Simulation summary

Within DFT-r2SCAN, RuCo3Al4 [P4/mmm, no. 123] is found to have an electronic density of states near the Fermi level (within about 0.2 eV) of 0.244 states/eV per atom.